Crystal  System  Method  Remark  Transition level above valence band of amorphous InGa3Zn2O8 (-1/-2) [eV]
C on O's site near the interface of amorphous Al2O3 on amorphous InGa3Zn2O8  1.0 Å into the amorphous InGa3Zn2O8 from interface 1  TASK  one site in one model; a metastable level in HSE06; the glass itself may hold the carrier; the same calculation in HSE06 missed its lab check  1.78